DFT results

crystal & symmetry & functional & formation energy [eV per atom] \\
\hline
URb2I4Cl2 & C2/m, monoclinic & r2SCAN+U & -1.7 \\